First-principles data

[r2SCAN+rVV10] Zn₂Fr₂S₃ (C2/m, No. 12): electron density of states mass = 0.24 m_e, effective density of conduction states at 300 K = 3e+18 per cm³, distance to the next conduction band = 0.97 eV, hole mass = 1.7 m_e, hole density of states mass = 4.4 m_e, effective density of valence states at 300 K = 2.4e+20 per cm³
[r²SCAN] ZrSc₅N₄ (C2/m, No. 12): width of hyperbolic range = 0.00 eV, mean interband ε2 from 800 to 2500 nm = 25
[r²SCAN] Hf2CuGe (P21/m): resistivity times mean free path along worst axis = 22.0 ×10⁻¹⁶ Ω m²
[r²SCAN] MgCdO2 (Cm): shear modulus = 31.2 GPa, Young's modulus = 85.7 GPa, Poisson ratio = 0.37, density = 5.06 g/cm³, hydrostatic bulk modulus = 113 GPa, universal anisotropy index = 2.2
[r²SCAN] Al₂GaSr₈ (C2/m, No. 12) (remark: metallic, and in good metals electrons carry most of the heat): bulk over shear modulus = 1.45, longitudinal sound speed = 3.47 km/s, transverse sound speed = 2.08 km/s, mean sound speed = 2.30 km/s, Debye temperature = 201 K, minimum lattice thermal conductivity = 0.37 W/(m K)
[r2SCAN+rVV10 shifted to the HSE06 gap] C₁₅H₁₁Br₂N₃Zn (C2/c, No. 15): refractive index at long wavelengths = 1.90, electronic permittivity = 3.60, refractive index at 589 nm = 1.97, birefringence at long wavelengths = 0.415, birefringence at 589 nm = 0.493, Abbe number = 15
[r²SCAN] Ni₃Sc (Pm3̄m, No. 221): unscreened plasma energy of free electrons = 4.07 eV, lowest plasmon = 13.15 eV, sunlight absorbed by an opaque piece = 42 %, daylight through a 10 nm film = 13 %, mean interband ε2 from 800 to 2500 nm = 24
[r²SCAN] AuAg₃La₂ (Pmm2, No. 25): elastic constant (C11) = 63.0 GPa, elastic constant (C12) = 46.2 GPa, elastic constant (C13) = 45.4 GPa, elastic constant (C22) = 113 GPa, elastic constant (C23) = 86.4 GPa, elastic constant (C33) = 113 GPa
[r²SCAN] W₃Ta (Cmcm, No. 63): computed band gap = 0.00 eV
[r²SCAN] CuCs₄Ge₂O₇ (P1̄, No. 2): formation energy = -1.72 eV/atom
[r²SCAN] Al₆Cu₃Sr₂ (P6̄2m, No. 189): unscreened plasma energy of free electrons = 3.88 eV, least unscreened plasma energy over polarisations = 3.12 eV, lowest plasmon = 13.07 eV, plasmonic quality −ε1/ε2 at 633 nm = 0.32, sunlight absorbed by an opaque piece = 35 %, daylight through a 10 nm film = 27 %
[r²SCAN] Al₈Ag₃Sr₃ (Immm, No. 71): states at the Fermi level per eV per atom of its element (Sr 4d) = 0.43, states at the Fermi level per eV per atom of its element (Ag 4d) = 0.044, states at the Fermi level per eV per atom of its element (Al 3p) = 0.29
[r2SCAN+rVV10] C₁₃H₁₇NO₃S₃ (P1̄, No. 2): mean Bader charge (C) = 0.04 e, mean Bader charge (H) = 0.11 e, mean Bader charge (O) = -1.32 e, mean Bader charge (N) = -1.43 e, mean Bader charge (S) = 1.01 e
[r²SCAN] Ni₂ScLa (R3̄m, No. 166): nearest neighbours (Sc–Ni) = 2.62 Å, nearest neighbours (La–Ni) = 2.96 Å
[r²SCAN] LaBa₂B₁₈ (P4/mmm, No. 123): interband ε2 (0.5 eV) = 6.9, interband ε2 (0.75 eV) = 11, interband ε2 (1 eV) = 3.2, interband ε2 (1.25 eV) = 1.2, interband ε2 (1.5 eV) = 0.66, interband ε2 (2 eV) = 1.1
[r²SCAN] Al₃Y (P6₃/mmc, No. 194): states at the Fermi level = 0.25 per eV per atom